Simulation summary

| formula | space group | case | theory | static dielectric constant κ |
|---|---|---|---|---|
| cubic BaSrOsH6 | F-43m | - | LDA | 11 |
| tetragonal BaYF5 | P4/mmm | -2.25% (001) biaxial strain | r2SCAN | 11 |
| cubic Na2PdH6 | Fm-3m | - | PBEsol | 7 |
| rhombohedral Mg2Cd3S5 | R-3m | - | PBEsol | 23 |